First-principles data

Calculations on a slab model of the monoclinic Hf$_{0.5}$Zr$_{0.5}$O$_{2}$ ($\bar{1}$01) surface (P21/c, free-standing, 8 cation layers) (alternating planes of hafnium and zirconium, uptake of 1 NH$_{3}$ per 35 Å² cell on each face) with r2SCAN+rVV10 (remark: not checked against measurements) yield a tensile (+) or compressive (−) surface stress along the cell's 5.21 Å axis of -1.78 N/m and a surface stress in the in-plane direction orthogonal to the 5.21 Å edge of the surface cell (positive values tensile) of 4.19 N/m.